First-principles data

Al5GaN6 [P31m, #157] was studied in DFT-PBEsol, where its bulk elastic modulus equals 200 GPa.

the (11-20) ZnMgO2 surface [P3m1, #156] (t_film = 4.9 Å) was studied in DFT (LDA), where its electron affinity equals 3.90 eV.